{"formula": "low-density a-InGaZnO4 (ρ = 5.24 g/cm³)", "case": "O atom (neighbours Ga at 1.88 Å (which has 4 O), In at 2.10 Å (6 O), Zn at 2.22 Å (5 O), In at 2.36 Å (5 O); 2.82 Å from the defect) at an O vacancy (charge +2; the missing O was bonded to 1 In, 1 Ga and 2 Zn; nearest metals In at 2.3 Å, Zn at 2.4 Å, Zn at 2.5 Å, Ga at 2.8 Å and Zn at 3.4 Å)", "xc": "LAK with a full core hole on r2SCAN geometries", "remark": "such values missed their lab check; a learned potential made the glass", "E_onset(with defect) − E_onset(without defect) for the same atom's O K-edge absorption [eV]": -0.68, "ΔE_centroid (O K-edge XAS, relative to the same atom without the defect) [eV]": -0.30}
{"formula": "amorphous InGaZnO_x (In/Ga/Zn molar ratio 2/3/1)", "case": "O atom (neighbours Ga at 1.92 Å (which has 4 O), Ga at 1.99 Å (5 O), In at 2.29 Å (5 O), In at 2.49 Å (5 O); 2.53 Å from the defect) at an O vacancy (charge +2; the missing O was bonded to 2 In and 2 Ga; nearest metals Ga at 2.1 Å, In at 2.3 Å, Ga at 2.4 Å, In at 2.7 Å and Ga at 3.3 Å)", "xc": "LAK with a full core hole on r2SCAN geometries", "remark": "such values missed their lab check; a learned potential made the glass", "E_onset(with defect) − E_onset(without defect) for the same atom's O K-edge absorption [eV]": 0.19, "ΔE_centroid (O K-edge XAS, relative to the same atom without the defect) [eV]": -0.24}
{"formula": "amorphous InGaZnO_x (In/Ga/Zn molar ratio 2/1/2)", "case": "O atom (neighbours Ga at 1.91 Å (which has 3 O), Ga at 1.98 Å (5 O), Zn at 2.03 Å (4 O), In at 2.29 Å (6 O); 2.97 Å from the defect) at an O vacancy (charge 0; the missing O was bonded to 1 In, 1 Ga and 1 Zn; nearest metals Ga at 1.6 Å, In at 1.6 Å, Zn at 2.0 Å, In at 3.3 Å and Zn at 3.4 Å)", "xc": "LAK with a full core hole on r2SCAN geometries", "remark": "such values missed their lab check; a learned potential made the glass", "E_onset(with defect) − E_onset(without defect) for the same atom's O K-edge absorption [eV]": -0.82, "ΔE_centroid (O K-edge XAS, relative to the same atom without the defect) [eV]": 0.08}
{"formula": "amorphous In-Zn oxide (In:Zn = 1:1)", "case": "O atom (neighbours In at 2.04 Å (which has 5 O), In at 2.12 Å (5 O), In at 2.27 Å (6 O); 3.03 Å from the defect) at an O vacancy (charge +2; the missing O was bonded to 4 In; nearest metals In at 2.6 Å, In at 2.7 Å, In at 2.7 Å, In at 2.8 Å and Zn at 3.4 Å)", "xc": "r2SCAN with half a core hole", "remark": "such values missed their lab check; a learned potential made the glass; includes a lasting rearrangement of the glass", "E_onset(with defect) − E_onset(without defect) for the same atom's O K-edge absorption [eV]": 0.10, "ΔE_centroid (O K-edge XAS, relative to the same atom without the defect) [eV]": -0.07}
{"formula": "amorphous In-Ga-O with In:Ga = 1:5", "case": "O atom (of a hydroxyl; neighbours Ga at 1.86 Å (which has 5 O), In at 2.26 Å (6 O); H at 0.982 Å; 0.98 Å from the defect) at interstitial H (charge +1; as a hydroxyl; nearest metals Ga at 2.3 Å, Ga at 2.5 Å, Ga at 2.7 Å, In at 2.9 Å and In at 3.1 Å)", "xc": "r2SCAN with half a core hole", "remark": "such values missed their lab check; a learned potential made the glass", "E_onset(with defect) − E_onset(without defect) for the same atom's O K-edge absorption [eV]": 1.15, "ΔE_centroid (O K-edge XAS, relative to the same atom without the defect) [eV]": 1.32}
{"formula": "amorphous Ga-Zn-O with Ga:Zn = 2:1", "case": "O atom (neighbours Ga at 1.89 Å (which has 5 O), Ga at 1.90 Å (4 O), Zn at 2.02 Å (4 O), Zn at 2.09 Å (4 O); 3.89 Å from the defect) at an O vacancy (charge +2; the missing O was bonded to 2 Ga and 2 Zn; nearest metals Ga at 2.1 Å, Ga at 2.3 Å, Zn at 2.4 Å, Zn at 2.7 Å and Ga at 3.6 Å)", "xc": "r2SCAN with half a core hole", "remark": "such values missed their lab check; a learned potential made the glass", "E_onset(with defect) − E_onset(without defect) for the same atom's O K-edge absorption [eV]": 0.64, "ΔE_centroid (O K-edge XAS, relative to the same atom without the defect) [eV]": 0.18}
{"formula": "amorphous In2O3", "case": "O atom (of a hydroxyl; neighbours In at 2.17 Å (which has 6 O), In at 2.21 Å (5 O), In at 2.38 Å (6 O); H at 0.971 Å; 0.97 Å from the defect) at interstitial H (charge +1; as a hydroxyl; nearest metals In at 2.7 Å, In at 2.7 Å, In at 2.7 Å, In at 3.2 Å and In at 3.8 Å)", "xc": "r2SCAN with a full core hole", "remark": "such values missed their lab check; a learned potential made the glass; the structure isn't a minimum in HSE06", "E_onset(with defect) − E_onset(without defect) for the same atom's O K-edge absorption [eV]": 2.50, "ΔE_centroid (O K-edge XAS, relative to the same atom without the defect) [eV]": 0.97}
{"formula": "amorphous In-Ga-O with In:Ga = 1:1", "case": "O atom (neighbours Ga at 1.96 Å (which has 4 O), Ga at 2.00 Å (4 O), In at 2.15 Å (5 O), In at 2.23 Å (6 O); 2.98 Å from the defect) at an O vacancy (charge +2; the missing O was bonded to 1 In and 2 Ga; nearest metals In at 2.2 Å, Ga at 2.4 Å, Ga at 2.8 Å, In at 2.9 Å and In at 3.4 Å)", "xc": "LAK with a full core hole on r2SCAN geometries", "remark": "such values missed their lab check; a learned potential made the glass; includes a lasting rearrangement of the glass", "E_onset(with defect) − E_onset(without defect) for the same atom's O K-edge absorption [eV]": 0.39, "ΔE_centroid (O K-edge XAS, relative to the same atom without the defect) [eV]": 0.13}